{"formula": "Zr2GaC", "sg": "C2/m", "xc": "r2SCAN", "density of states within about 0.4 eV of the Fermi level [states/eV per atom]": 0.345}
{"formula": "Cr2PdNi3P3", "sg": "Amm2", "xc": "HSE06", "density of states within about 0.4 eV of the Fermi level [states/eV per atom]": 0.245, "spin polarisation near the Fermi level [%]": -32.12, "largest spin moment on one atom [μB]": 3.202, "energy of mixing from PdNiP and CrNiP in the P-62m structure [meV/atom]": 18.70}
{"formula": "TiMo3S6Te2", "sg": "P3m1", "xc": "HSE06+D3(BJ)", "density of states within about 0.4 eV of the Fermi level [states/eV per atom]": 0.110}
{"formula": "Hf2O", "sg": "Pnnm", "xc": "r2SCAN", "density of states within about 0.4 eV of the Fermi level [states/eV per atom]": 0.317, "highest zone-centre vibration of the computed cell [cm⁻¹]": 448.3}
{"formula": "V6SnGe", "sg": "Pm-3", "xc": "r²SCAN+D3(BJ)", "density of states within about 0.4 eV of the Fermi level [states/eV per atom]": 1.231, "energy of mixing from V3Sn and V3Ge in the Pm-3n structure [meV/atom]": 21.28}
{"formula": "Mg3Ta2NbPt6", "sg": "Cmmm", "xc": "HSE06", "density of states within about 0.4 eV of the Fermi level [states/eV per atom]": 0.296, "highest zone-centre vibration of the computed cell [cm⁻¹]": 324.6, "energy of mixing from MgTaPt2 and MgNbPt2 in the P4/mmm structure [meV/atom]": -2.807}
{"formula": "CaLaRu2Sn2", "sg": "P4mm", "xc": "optB88-vdW", "density of states within about 0.4 eV of the Fermi level [states/eV per atom]": 0.606}
{"formula": "ordered Zr0.5Ti0.5Ge0.5Si1.5", "sg": "C2", "xc": "r2SCAN", "density of states within about 0.4 eV of the Fermi level [states/eV per atom]": 0.336, "highest zone-centre vibration of the computed cell [cm⁻¹]": 390.3}
{"formula": "Mn2W", "sg": "I4/mmm", "xc": "r²SCAN+rVV10", "density of states within about 0.4 eV of the Fermi level [states/eV per atom]": 0.794, "spin polarisation near the Fermi level [%]": -40.39, "largest spin moment on one atom [μB]": 3.015}
{"formula": "ordered AlSb0.75As0.25", "sg": "Pm-3m", "xc": "PBEsol", "remark": "doubtful", "density of states within about 0.4 eV of the Fermi level [states/eV per atom]": 0.472}
{"formula": "TaPSe", "sg": "Immm", "xc": "PBEsol", "remark": "doubtful: it relaxed to a cell whose proportions differ from the given one's by over 8%", "density of states within about 0.4 eV of the Fermi level [states/eV per atom]": 0.430}
{"formula": "WCrO4", "sg": "Immm", "xc": "PBEsol", "remark": "doubtful: the cell's symmetry or starting geometry may have kept it from a lower structure", "density of states within about 0.4 eV of the Fermi level [states/eV per atom]": 0.284}
{"formula": "FePtPdCu", "sg": "F222", "xc": "r²SCAN+rVV10", "density of states within about 0.4 eV of the Fermi level [states/eV per atom]": 0.395, "spin polarisation near the Fermi level [%]": -39.29, "largest spin moment on one atom [μB]": 3.457}
{"formula": "Co4Mn3NiB4", "sg": "Amm2", "xc": "PBEsol", "density of states within about 0.4 eV of the Fermi level [states/eV per atom]": 0.860, "spin polarisation near the Fermi level [%]": -16.31, "highest zone-centre vibration of the computed cell [cm⁻¹]": 582.0, "largest spin moment on one atom [μB]": 1.765, "energy of mixing from CoNiB and CoMnB in the Fmmm structure [meV/atom]": 14.64}
{"formula": "Hf2Ta3MoC6", "sg": "P-3m1", "xc": "AM05", "density of states within about 0.4 eV of the Fermi level [states/eV per atom]": 0.333}
{"formula": "V3Se2", "sg": "I4/mmm", "xc": "r²SCAN+rVV10", "density of states within about 0.4 eV of the Fermi level [states/eV per atom]": 0.751, "highest zone-centre vibration of the computed cell [cm⁻¹]": 369.7}
{"formula": "Y2BiO2", "sg": "I4/mmm", "xc": "PBEsol", "density of states within about 0.4 eV of the Fermi level [states/eV per atom]": 0.119}
{"formula": "gray tin (elemental tin)", "xc": "SG4", "density of states within about 0.4 eV of the Fermi level [states/eV per atom]": 0.085}
{"formula": "CaYZn", "sg": "Cm", "xc": "HSE06", "density of states within about 0.4 eV of the Fermi level [states/eV per atom]": 0.710}
{"formula": "Sc2Mg", "sg": "Cmcm", "xc": "r²SCAN+D3(BJ)", "density of states within about 0.4 eV of the Fermi level [states/eV per atom]": 1.174}
{"formula": "LaPtSb", "sg": "Cmcm", "xc": "r²SCAN+SOC", "density of states within about 0.4 eV of the Fermi level [states/eV per atom]": 0.364}
{"formula": "CuSnO3 (copper(II) stannate)", "sg": "Pmma", "xc": "rVV10", "density of states within about 0.4 eV of the Fermi level [states/eV per atom]": 0.433, "spin polarisation near the Fermi level [%]": -61.42, "largest spin moment on one atom [μB]": 0.608}
{"formula": "Al3CuNi2", "sg": "Imma", "xc": "r2SCAN", "density of states within about 0.4 eV of the Fermi level [states/eV per atom]": 0.374, "shear modulus (Hill average) [GPa]": 74.98, "Young's modulus (Hill average) [GPa]": 190.0, "highest zone-centre vibration of the computed cell [cm⁻¹]": 389.2, "energy of mixing from AlCu and AlNi in the P6/mmm structure [meV/atom]": -9.198, "Poisson's ratio (Hill average)": 0.267}
{"formula": "Ag2B", "sg": "Pnnm", "case": "on the lattice of Pd2B", "xc": "r2SCAN", "density of states within about 0.4 eV of the Fermi level [states/eV per atom]": 0.453, "highest zone-centre vibration of the computed cell [cm⁻¹]": 619.3}
{"formula": "CaLaIrRuSn2", "sg": "Pmm2", "xc": "PBEsol", "density of states within about 0.4 eV of the Fermi level [states/eV per atom]": 0.595, "highest zone-centre vibration of the computed cell [cm⁻¹]": 211.5, "energy of mixing from CaLaRu2Sn2 and CaLaIr2Sn2 in the P4mm structure [meV/atom]": -8.775}
{"formula": "ordered Sn0.5Ge0.5", "sg": "F-43m", "xc": "LDA", "density of states within about 0.4 eV of the Fermi level [states/eV per atom]": 0.068, "highest zone-centre vibration of the computed cell [cm⁻¹]": 233.0}
{"formula": "ZrSeTe", "sg": "P3m1", "xc": "LDA", "density of states within about 0.4 eV of the Fermi level [states/eV per atom]": 0.314}
{"formula": "Zr2Co", "sg": "I4/mcm", "xc": "WC", "density of states within about 0.4 eV of the Fermi level [states/eV per atom]": 1.135}
{"formula": "ordered Ba0.5Sr1.5CuO2Se", "sg": "I4mm", "xc": "LDA+U", "density of states within about 0.4 eV of the Fermi level [states/eV per atom]": 0.343}
{"formula": "ordered InP0.25As0.75", "sg": "C2/m", "xc": "HSE06", "density of states within about 0.4 eV of the Fermi level [states/eV per atom]": 0.409, "shear modulus (Hill average) [GPa]": 32.15, "Young's modulus (Hill average) [GPa]": 84.38, "Poisson's ratio (Hill average)": 0.312, "longitudinal speed of sound in a polycrystal [km/s]": 4.205, "transverse speed of sound in a polycrystal [km/s]": 2.197}
{"formula": "GaSnSe", "sg": "C2/m", "xc": "MS-PBEl", "density of states within about 0.4 eV of the Fermi level [states/eV per atom]": 0.264}
{"formula": "NbSiSe", "sg": "P4/nmm", "xc": "HSE06+D3(BJ)", "density of states within about 0.4 eV of the Fermi level [states/eV per atom]": 0.361}